First-principles data

r²SCAN gives Cr3AlB4 (Pmmm) an energy relative to the most stable decomposition products of -4 meV atom⁻¹ and a DOS at EF of 0.20 per eV per atom.

r²SCAN predicts that Ca2DySi3 (Cmcm) has an energy relative to the most stable decomposition products of 7 meV atom⁻¹ and a DOS at EF of 0.28 per eV per atom.

r²SCAN gives Y10Mg11In12O44 (P-1) an energy relative to the most stable decomposition products of 50 meV atom⁻¹.

r2SCAN+rVV10 gives ThP2 (P2_1/m) an energy relative to the most stable decomposition products of 8 meV atom⁻¹ and a DOS at EF of 0.09 per eV per atom.

r²SCAN gives Ra3Pd8 (P-4m2) an energy relative to the most stable decomposition products of 51 meV atom⁻¹.

r²SCAN gives beryllium silicon nitride (P4_12_12) an energy relative to the most stable decomposition products of 27 meV atom⁻¹.

r2SCAN+rVV10 gives KTl2InCl4 (Imm2) an energy relative to the most stable decomposition products of 36 meV atom⁻¹.

rev-vdW-DF2 gives Cs7BiTe (Amm2) an energy relative to the most stable decomposition products of 48 meV atom⁻¹ and a DOS at EF of 0.40 per eV per atom.

r²SCAN gives Ti4Cd5N3 (R3m) an energy relative to the most stable decomposition products of 21 meV atom⁻¹ and a DOS at EF of 0.41 per eV per atom.

r2SCAN+rVV10 gives LaB2N3 (C222_1) an energy relative to the most stable decomposition products of 28 meV atom⁻¹.

r²SCAN predicts that Y2ScO3Br3 (C2/m) has an energy relative to the most stable decomposition products of 15 meV atom⁻¹.

r2SCAN+rVV10 predicts that PbThTe3 (Pnma) has an energy relative to the most stable decomposition products of 14 meV atom⁻¹.

r²SCAN gives trisodium phosphate (R3c) an energy relative to the most stable decomposition products of 29 meV atom⁻¹.

r²SCAN predicts that OsZn2H6 (P2_1/c) has an energy relative to the most stable decomposition products of -17 meV atom⁻¹.

vdW-DF3-opt2 predicts that BiICl2 (C2/m) has an energy relative to the most stable decomposition products of 10 meV atom⁻¹.

r2SCAN+rVV10 gives Cs2SnO2 (P-1) an energy relative to the most stable decomposition products of 9 meV atom⁻¹.

r2SCAN+rVV10 predicts that AgSb2Te4 (R3m) has an energy relative to the most stable decomposition products of 67 meV atom⁻¹ and a DOS at EF of 0.56 per eV per atom.

r²SCAN gives Ni31Ge6Si6 (P321) an energy relative to the most stable decomposition products of 18 meV atom⁻¹ and a DOS at EF of 0.62 per eV per atom.

r²SCAN gives V2Si2O9 (Cm) an energy relative to the most stable decomposition products of 50 meV atom⁻¹.

r2SCAN+rVV10 gives ScAlCO (P63mc) an energy relative to the most stable decomposition products of -37 meV atom⁻¹.

r2SCAN+rVV10 gives Hg2PtCl7 (P-1) an energy relative to the most stable decomposition products of 39 meV atom⁻¹.

r²SCAN gives KLiO (P4/nmm) an energy relative to the most stable decomposition products of 18 meV atom⁻¹.